formula  space group  functional  magnetic moment per atom [Bohr magnetons per atom]
Au<sub>7</sub>Al<sub>4</sub>S<sub>10</sub>  Ibam  DFT (r2SCAN)  0.00